Simulation summary

| formula | symmetry | method | remark | result |
|---|---|---|---|---|
| Hf2ZrN4 | Cmcm, #63 | the study of doping limits (r²SCAN, against HSE06's band edges) | - | n-type Fermi-level limit below E_C -1.49 eV; p-type Fermi level limit above E_v 0.37 eV; lower of the n-type and p-type doping limits -1.49 eV |
| Na2Pb2S3 | P-3m1, #164 | r²SCAN+rVV10 | - | E_f -0.82 eV atom⁻¹ |
| GdPdZn | P-62m | r²SCAN | the magnetic order is undecided | maximum magnetic moment on an individual atom 7.12 μ_B; saturation magnetization 0.00 T; absolute value of the spin polarization at E_F 0.00 %; energy of the lowest non-ferromagnetic order relative to the ferromagnetic state -1 meV per magnetic atom |
| ordered GeTe0.8Se0.2(110) slab | I4/mmm, #139 | r²SCAN+rVV10 | perhaps lowered by a distortion | E_surf 0.33 J/m² |